Calculated properties

crystal, space group, case, theory, mean outward NN displacement Δr around the defect [angstrom], greatest distance moved by any host atom [angstrom]
rhombohedral Ti4Co3, R-3, "neutral Ti-site vacancy (next to 8 Ti), simulation box of 28 atoms", PBEsol, -0.104, 0.107
Fr3TeSe, P-6, "neutral Te-on-Se antisite, 30-atom cell", PBEsol, 0.079, 0.132
orthorhombic Ag14GaSn, Amm2, "neutral Ag-site vacancy (site 7 of 7), simulation box of 32 atoms", r²SCAN, -0.034, 0.161
rhombohedral KTaO3, R-3, "neutral K-site vacancy, simulation box of 40 atoms", PBEsol, 0.018, 0.422
cubic V6IrGa, Pm-3, "neutral antisite vanadium on the Ir sublattice, simulation box of 32 atoms", r²SCAN, -0.013, 0.020
trigonal ordered InSe0.5S0.5, P3m1, "neutral Se-site vacancy (site 1 of 3), simulation box of 36 atoms", r²SCAN+D3(BJ), -0.374, 0.377
tetragonal YSc3Cu4, P4/mmm, "neutral Sc-site vacancy (site 3 of 3), simulation box of 32 atoms", r²SCAN, -0.122, 0.505
orthorhombic Fe3PtPd2, Pmmm, "neutral Pd-site vacancy, simulation box of 36 atoms", r²SCAN, -0.041, 0.071
orthorhombic AlPS2Se2, P222, "neutral S-site vacancy, simulation box of 24 atoms", r²SCAN+D3(BJ), -0.025, 0.423
V2Ir9Cu, P4/mmm, "neutral V-on-Cu antisite, 48-atom cell", r²SCAN, -0.021, 0.059
Ti3NbGe8, C222, "neutral Ti vacancy (site 2 of 2), 24-atom cell", r²SCAN, -0.035, 0.123
Sr3Mg9Zn2, Immm, "neutral Mg-on-Zn antisite, 42-atom cell", r²SCAN, 0.102, 0.111